First-principles data

- hydroxylated m-HfO2(-111) with terminal and bridging OH coverages of 2.3 and 2.3 nm⁻², S atom (bonded to 2 O, and to O of the surface) of intact adsorbed SO2, surface concentration Γ = 0.76 nm⁻²: r²SCAN ΔSCF on r²SCAN+rVV10 geometries (remark: its lab check passed, but had no case like this; less sure, as electrons probably drifted into a level that the hole pulls down) core-level S 2p3/2 binding energy (from the vacuum level of the adsorbate-free surface, calibrated to one measured line) 172.47 eV